DFT results

crystal, symmetry, case, theory, remark, result
baddeleyite-type hafnium dioxide, -, "tantalum interstitial (Ta_i), charge +2, spin 1/2, about C1 symmetry, nucleus: Hf with 7 O at 2.05 to 2.25 Å, 3.83 Å from the atom with the most spin", DFT-HSE06, -, atomic spin population (Voronoi partitioning) 0.002 electrons; d contribution to the site's PAW-sphere spin magnetisation 0.002 electrons
gas-phase DEA channel Sc(SH)2 + e⁻ → Sc(SH) + SH⁻, -, -, PBE0-D3(BJ)//ωB97X-D3(BJ), not checked against measurements; a ground state's spin is unsure, thermodynamic threshold energy at 0 K 1.65 eV
bare Mo(110), -, "reaction MoCl5 → MoCl4* + Cl* at a full inhibitor layer of butanoic acid (bound by nPrCOOH → C4H7O* + O* + ½ H2; 3.9 per nm²), 1.54 nm² cell", r²SCAN+rVV10, "not checked against measurements; the inhibitors move aside, over an unknown barrier; the top may be a constrained point on the way into the layer", energy of the transition state with respect to the separated reactants -1.31 eV
"amorphous multicomponent oxide with In, Ga and Zn cations in a mole ratio of 4:1:1", -, "O atom (bonded to 4 In; 3.18 Å from the defect) at an O vacancy holding one H (charge +1; as H on metal; the missing O was bonded to 3 In and 1 Zn; nearest metals Zn at 1.9 Å, In at 2.1 Å, In at 2.2 Å, In at 2.4 Å and In at 3.6 Å)", HSE06 on r²SCAN geometries, such values missed their lab check; a learned potential made the glass, nuclear quadrupole coupling constant C_Q of ¹⁷O -1.22 MHz
α-tin(II) oxide, "P4/nmm, No. 129", tantalum incorporated on the tin sublattice (Ta_Sn), r²SCAN+rVV10, -, "shortest Ta–O bond length, q = +2 1.96 Å; magnitude of the Ta displacement from its lattice site for defect charge +2 0.30 Å"
beta-Ga2O3, C2/m, "Al on Ga's site next to interstitial Ga, charge +1, on the Ga site with 4 O at 1.84 to 1.87 Å, atom: Al with 4 O at 1.72 to 1.83 Å and 1 Ga at 2.60 Å, part of the defect", DFT-r2SCAN, -, Al Bader charge q (ground state) 2.48 e
reaction Al(CH3CH(CH2)CH3)2(Cp)* → Al(CH3CH(CH2)CH3)(Cp)* + CH3CH(CH2)CH3* on Al-terminated Al3Ti(110), -, -, harmonic transition-state theory on optB88-vdW//rev-vdW-DF2, "the same calculation in rev-vdW-DF2 missed its lab check on barriers; the path may rise further; only an estimate, as no saddle converged", "base-10 logarithm of the forward reaction rate constant in s⁻¹ at 200 °C 5.2; base-10 logarithm of the forward reaction rate constant in s⁻¹ at 300 °C 6.5; base-10 logarithm of the forward reaction rate constant in s⁻¹ at 400 °C 7.4; common logarithm of the rate constant of the back reaction in s⁻¹ per site, at 300 °C and unit coverages 1.1; reactive sticking coefficient at 300 °C (log10) -3.7"
RhSi, Pnma, Si on Rh's site, r²SCAN + dilute-defect thermodynamics, not checked against measurements, "effective formation energy at 300 °C in the stoichiometric crystal 2.98 eV; apparent defect formation energy at 300 °C, 0.2 at.% excess Rh 6.21 eV; apparent defect formation energy at 300 °C, 0.2 at.% excess Si 0.00 eV"
methylated a-SiO2 (SiOCH model) with 2.8 Si-CH3 and 1.4 OH per nm², -, "reaction O-H* + EtI → O-C2H5* + HI (EtI = iodoethane), surface cell area 1.45 nm²", HSE06-D3(BJ)//r²SCAN+rVV10 with a ωB97M-V cluster correction, r2SCAN+rVV10 missed its lab check on barriers; one patch of a glass that a learned potential made; the slab may have a lower form, energy of the transition state with respect to the separated reactants 1.79 eV
gaseous GeMe(OMe), -, name: methoxo(methyl)germanium, ωB97X-D3(BJ), -, distance from central Ge to ligand C 1.980 Å; distance between the germanium and oxygen atoms 1.789 Å; C–Ge–O valence angle 94 degrees
zinc-blende InP, F-43m, "P on In's site next to Si on In's site, charge +1, Cs symmetry, local vibrational mode: the 2nd highest of 10 found about its light atoms", HSE06 at r²SCAN's lattice, "the defect has a further local mode, which wasn't calculated; further local modes may be missing", "harmonic vibrational frequency (64-site supercell, single k-point) 428 cm^-1"
gaseous CaF, -, name: calcium monofluoride, ωB97M-V//ωB97X-D3(BJ), -, Ca 4s character of the orbital vacated on vertical ionization 87 %; share of the vertical-ionization hole orbital not accounted for by the isolated atoms' occupied shells 12 %; RMS radius of the orbital vacated by vertical ionization 2.2 Å
H-decorated O vacancy near the interface of amorphous HfO2 on amorphous InGa3Zn2O8, -, "z = 1.4 Å into amorphous InGa3Zn2O8, with z = 0 at interface 1", DFT-r2SCAN, one site in one model; shallow levels aren't counted; the passivant doesn't stay bonded at the defect; includes a wider rearrangement of the stack; its depth differs with its charge, stable charge state across the a-InGa3Zn2O8 band gap 3 e
beta-trisilicon tetranitride, "P63/m, No. 176", "vacancy-germanium pair (Va_N–Ge_Si), charge -1, on the N site with 3 Si at 1.73 to 1.74 Å, atom: Si with 3 N at 1.73 to 1.80 Å, 1.7 Å from the defect", r²SCAN ΔSCF, such values missed their lab check; the frozen core may make Si's shifts 10 to 20% too large, Si 2p core-level binding energy shift from the defect-free crystal -1.54 eV; initial-state Si 2p binding-energy shift with respect to the pristine crystal -0.95 eV; final-state contribution to the Si 2p core-level shift relative to the perfect crystal -0.59 eV
amorphous InGaZnO4 of low density (5.53 g/cm³), -, "O atom (bonded to 1 In, 1 Ga and 1 Zn; 2.48 Å from the defect) at interstitial H (charge -1; as H on metal; nearest metals Ga at 1.7 Å, Ga at 2.0 Å, Zn at 2.9 Å, Ga at 2.9 Å and Ga at 3.4 Å)", HSE06 on r²SCAN geometries, such values missed their lab check; a learned potential made the glass; usually not the lowest form at this charge; includes a lasting rearrangement of the glass, nuclear quadrupole coupling constant C_Q of ¹⁷O 4.22 MHz
one Rh atom on a substrate-free 1T-PtSe2 single layer with an isolated Se vacancy in the upper atomic plane of Se, -, landing site when arriving from above, r²SCAN+rVV10, -, "q_Bader(Rh) 0.27 e; Hirshfeld atomic spin moment, Rh 1.01 Bohr magnetons; total spin moment M_tot 1 Bohr magnetons; r_min(Rh–Pt) 2.52 Å"
gaseous HiPr-fmd⁺, -, "doublet, cation of: N,N'-diisopropylformamidine", ωB97X-D3(BJ), -, lowest CH3 group spin population (Hirshfeld) 0.04; highest Hirshfeld spin population on one CH3 group 0.05; lowest CH group spin population (Hirshfeld) -0.02; highest Hirshfeld spin population on one CH group 0.04; Hirshfeld spin population on the N atom not bonded to H 0.48; Hirshfeld spin population on the NH group 0.35
the reaction BO* → B* + O* on Al-terminated RuAl(100), -, -, r²SCAN+rVV10//rev-vdW-DF2, not checked against measurements, ΔE of reaction with adsorbates at infinite separation 1.86 eV
the reaction Pt(acac)2(g) + 1/2 Si2H6(g) → PtSi(s) + 2 CH3C(O)CHCCH2(g) + 1/2 H2(g) + 2 H2O(g), -, acac: acetylacetonate, rev-vdW-DF2, "this method missed its lab check, putting depositions too far uphill", electronic reaction energy ΔEr 0.73 eV; reaction free energy at 200 °C with each gas at 1 bar -1.87 eV; reaction free energy at 300 °C with each gas at 1 bar -2.38 eV; reaction free energy at 400 °C with each gas at 1 bar -2.89 eV
4H-SiC, P63mc, "Ni on Si's site, 4H polytype, hexagonal (h) Si site, charge -1, 3 unpaired electrons", DFT-HSE06, "its small supercell probably lowers the symmetry; from a small supercell, whose images affect the defect strongly", Ni–C interatomic distance (3 closest C neighbours) 1.96 Å; spring constant along the Ni–C axis for each of the 3 nearest C atoms 7.3 eV/Å²; 4th shortest Ni–C interatomic distance 1.98 Å; k_stretch(Ni–C) for the 4th nearest C 7.1 eV/Å²
excess carbon atom in a-WSi2, -, "in one cell, at the most stable site, with nearby atoms Si 1.89, Si 1.91, Si 1.91, W 2.14, W 2.15 Å away, without zero-point energy", RPBE on rescaled r²SCAN geometries, not checked against measurements; a cell of the glass isn't fully settled; a learned potential made the glass, "solution energy at the most stable site (per atom, from diamond) 0.06 eV"
the gas-phase protolysis HfI4 + N2H4 → Hf(NH2NH)I3 + HI, -, -, ωB97X-D3(BJ), -, "length of the first reactant's hafnium–iodine bond undergoing reaction 2.64 Å; BO_Mayer(Hf–I) of the reacting bond in reactant 1 1.26; q(Hf) (Hirshfeld, reactant 1) 0.39 e; length of the reacting H–N bond in the second reactant 1.02 Å; Mayer's bond order for the reacting hydrogen-nitrogen bond in the second-listed reactant 0.99"
reactant complex of the gas-phase ligand exchange MoO2(acac)2 + AlH3 → MoH(O)2(acac) + AlH2(acac), -, singlet; acac: acetylacetonate, ωB97X-V, -, O···Al separation in the additional bonding contact between the reactants 1.93 Å; MBO(O–Al) for the additional bond between reactants 1 and 2 0.50; Σq_Hirshfeld (atoms of reactant 1) 0.34 e
amorphous-state GaF3, -, "reaction Ga* + 3 F* + Al(CH3)3(g) → Ga vacancy + GaF2(CH3)(g) + AlF(CH3)2(g) at a top Ga atom (originally bonded to 5 F), 1.39 nm² supercell", rev-vdW-DF2//r²SCAN+rVV10, r2SCAN+rVV10 missed its lab check on which materials etch; one site of one small amorphous model, net reaction energy per atom removed 0.82 eV